| Formula | Symmetry | Theory | Static ε_r | expt. |
|---|---|---|---|---|
| scheelite-type HfSiO₄ | No. 88 | r2SCAN+D3(BJ) | 13.8 | HfSiO4 (amorphous): static permittivity = 15 |